Q: What does r2SCAN+rVV10 give for wz-AlN with a cation-site Sc concentration of 8.33% ((0001) film, -3% epitaxial strain, one Al44Sc4N48 SQS supercell) (remark: not checked against measurements)?
A: The c-axis longitudinal speed of sound under open-circuit conditions is 11.20 km/s.

Task: estimate the HSE result for wurtzite AlN alloyed with Mg and W at 37.5% and 12.5% of the cation sites, respectively (σ = 0, single SQS configuration, Al24Mg18W6N48).
Answer: c-axis longitudinal speed of sound under open-circuit conditions 6.68 km/s

Task: estimate the r²SCAN result for wz-AlN with a cation-site B concentration of 4.17% ((0001) film, 0% epitaxial strain, one Al46B2N48 SQS supercell) (remark: not checked against measurements).
Answer: c-axis longitudinal speed of sound under open-circuit conditions 11.26 km/s

Q: What does r²SCAN give for wurtzite AlN alloyed with Be and Ti at 16.7% and 16.7% of the cation sites, respectively (σ = 0, single SQS configuration, Al32Be8Ti8N48)?
A: The c-axis longitudinal speed of sound under open-circuit conditions is 9.58 km/s.

Q: What does r2SCAN+rVV10 give for wurtzite AlN alloyed with Ca and Si at 8.33% and 8.33% of the cation sites, respectively ((0001) film, -3% epitaxial strain, one Al40Ca4Si4N48 SQS supercell) (remark: not checked against measurements)?
A: The c-axis longitudinal speed of sound under open-circuit conditions is 11.10 km/s.

Task: estimate the LDA result for wz-Al0.67Sc0.33N with a cation-site Lu concentration of 12.5% (σ = 0, single SQS configuration, Al26Sc16Lu6N48).
Answer: c-axis longitudinal speed of sound under open-circuit conditions 7.12 km/s

Task: estimate the LDA result for wz-Al0.83Sc0.17N with a cation-site Lu concentration of 8.33% (σ = 0, single SQS configuration, Al36Sc8Lu4N48).
Answer: c-axis longitudinal speed of sound under open-circuit conditions 8.24 km/s

Q: What does r2SCAN+rVV10 give for wz-GaN with a cation-site La concentration of 33.3% ((0001) film, -1% epitaxial strain, one Ga32La16N48 SQS supercell) (remark: not checked against measurements)?
A: The c-axis longitudinal speed of sound under open-circuit conditions is 5.94 km/s.

Q: What does r2SCAN+rVV10 give for wurtzite Al0.67Sc0.33N alloyed with Ca and Hf at 2.08% and 2.08% of the cation sites, respectively (σ = 0, single SQS configuration, Al30Sc16HfCaN48)?
A: The c-axis longitudinal speed of sound under open-circuit conditions is 8.44 km/s.

Task: estimate the r2SCAN+rVV10 result for wurtzite AlN alloyed with Zn and Si at 16.7% and 16.7% of the cation sites, respectively ((0001) film, +1% epitaxial strain, one Al32Zn8Si8N48 SQS supercell) (remark: not checked against measurements).
Answer: c-axis longitudinal speed of sound under open-circuit conditions 10.13 km/s

Q: What does GGA-PBEsol give for wz-AlN with a cation-site Gd concentration of 8.33% ((0001) film, -2% epitaxial strain, one Al44Gd4N48 SQS supercell) (remark: not checked against measurements)?
A: The c-axis longitudinal speed of sound under open-circuit conditions is 9.60 km/s.

Q: What does GGA-PBEsol give for Ca-doped wurtzite GaN with 6.25% cation substitution and compensating N vacancies on 2.08% of N sites (σ = 0, single SQS configuration, Ga45Ca3N47) (remark: not checked against measurements)?
A: The c-axis longitudinal speed of sound under open-circuit conditions is 7.49 km/s.

Task: estimate the r²SCAN result for wurtzite GaN with Lu on 4.17% of the cation sites (stress-free, one quasi-random Ga46Lu2N48 cell) (remark: not checked against measurements).
Answer: c-axis longitudinal speed of sound under open-circuit conditions 7.72 km/s

Task: estimate the r2SCAN+rVV10 result for wz-AlN with a cation-site Y concentration of 8.33% ((0001) film, 0% epitaxial strain, one Al44Y4N48 SQS supercell) (remark: not checked against measurements).
Answer: c-axis longitudinal speed of sound under open-circuit conditions 10.13 km/s

Q: What does GGA-PBEsol give for wurtzite AlN with In on 16.7% of the cation sites, with the dopants filling adjacent basal planes in turn (stress-free, Al40In8N48 cell)?
A: The c-axis longitudinal speed of sound under open-circuit conditions is 9.40 km/s.

Task: estimate the LDA result for wz-GaN with a cation-site B concentration of 16.7% ((0001) film, -3% epitaxial strain, one Ga40B8N48 SQS supercell) (remark: not checked against measurements).
Answer: c-axis longitudinal speed of sound under open-circuit conditions 8.56 km/s

Task: estimate the r²SCAN result for wurtzite GaN with Zn on 8.33% of the cation sites and Ge on 8.33% of the cation sites (stress-free, one quasi-random Ga40Zn4Ge4N48 cell) (remark: not checked against measurements).
Answer: c-axis longitudinal speed of sound under open-circuit conditions 7.98 km/s

Task: estimate the r2SCAN+rVV10 result for wurtzite AlN with Zr on 6.25% of the cation sites and compensating vacancies on 2.08% of the cation sites ((0001) film at +2% biaxial strain, one quasi-random Al44Zr3N48 cell) (remark: not checked against measurements).
Answer: c-axis longitudinal speed of sound under open-circuit conditions 9.77 km/s

Q: What does r²SCAN give for wurtzite AlN with Ca on 16.7% of the cation sites and Hf on 16.7% of the cation sites ((0001) film at -2% biaxial strain, one quasi-random Al32Ca8Hf8N48 cell) (remark: not checked against measurements)?
A: The c-axis longitudinal speed of sound under open-circuit conditions is 7.65 km/s.

Q: What does r2SCAN+rVV10 give for wurtzite AlN alloyed with Mg and Si at 8.33% and 8.33% of the cation sites, respectively ((0001) film, -3% epitaxial strain, one Al40Mg4Si4N48 SQS supercell) (remark: not checked against measurements)?
A: The c-axis longitudinal speed of sound under open-circuit conditions is 11.64 km/s.

Task: estimate the r2SCAN+rVV10 result for wz-Al0.67Sc0.33N with a cation-site B concentration of 8.33% ((0001) film, +3% epitaxial strain, one Al28Sc16B4N48 SQS supercell) (remark: not checked against measurements).
Answer: c-axis longitudinal speed of sound under open-circuit conditions 8.04 km/s

Task: estimate the r2SCAN+rVV10 result for wurtzite GaN with Sr on 8.33% of the cation sites and Ti on 8.33% of the cation sites (stress-free, one quasi-random Ga40Sr4Ti4N48 cell) (remark: not checked against measurements).
Answer: c-axis longitudinal speed of sound under open-circuit conditions 7.39 km/s

Task: estimate the HSE result for wurtzite AlN alloyed with Li and Hf at 4.17% and 8.33% of the cation sites, respectively (σ = 0, single SQS configuration, Al42Hf4Li2N48).
Answer: c-axis longitudinal speed of sound under open-circuit conditions 9.19 km/s

Q: What does r2SCAN+rVV10 give for wurtzite GaN in which Mg replaces 2.08% of the cations and O replaces 2.08% of the anions (σ = 0, single SQS configuration, Ga47MgN47O) (remark: not checked against measurements)?
A: The c-axis longitudinal speed of sound under open-circuit conditions is 8.13 km/s.

Q: What does r2SCAN+rVV10 give for wurtzite Al0.75Sc0.25N alloyed with Mg and Ti at 8.33% and 8.33% of the cation sites, respectively (σ = 0, single SQS configuration, Al28Sc12Ti4Mg4N48)?
A: The c-axis longitudinal speed of sound under open-circuit conditions is 8.65 km/s.

Task: estimate the HSE result for wurtzite AlN with Lu on 16.7% of the cation sites (stress-free, one quasi-random Al40Lu8N48 cell).
Answer: c-axis longitudinal speed of sound under open-circuit conditions 8.17 km/s

Q: What does r²SCAN give for cation-substituted wurtzite AlN with 12.5 Mg and 12.5 Hf atoms per 100 cation sites and all dopants in every other cation layer perpendicular to the c axis (unstrained Al36Mg6Hf6N48 supercell)?
A: The c-axis longitudinal speed of sound under open-circuit conditions is 8.53 km/s.

Q: What does GGA-PBEsol give for wz-Al0.67Sc0.33N with a cation-site La concentration of 4.17% (σ = 0, single SQS configuration, Al30Sc16La2N48)?
A: The c-axis longitudinal speed of sound under open-circuit conditions is 8.06 km/s.

Task: estimate the r²SCAN result for wurtzite AlN with Yb on 8.33% of the cation sites (stress-free, one quasi-random Al44Yb4N48 cell).
Answer: c-axis longitudinal speed of sound under open-circuit conditions 9.42 km/s

Task: estimate the r²SCAN result for wurtzite AlN alloyed with Sr and Zr at 4.17% and 4.17% of the cation sites, respectively (σ = 0, single SQS configuration, Al44Sr2Zr2N48).
Answer: c-axis longitudinal speed of sound under open-circuit conditions 10.07 km/s

Q: What does GGA-PBEsol give for wz-AlN with a cation-site Y concentration of 16.7% ((0001) film, 0% epitaxial strain, one Al40Y8N48 SQS supercell) (remark: not checked against measurements)?
A: The c-axis longitudinal speed of sound under open-circuit conditions is 8.97 km/s.

Task: estimate the LDA result for wz-GaN with a cation-site Dy concentration of 25% (σ = 0, single SQS configuration, Ga36Dy12N48) (remark: not checked against measurements).
Answer: c-axis longitudinal speed of sound under open-circuit conditions 6.20 km/s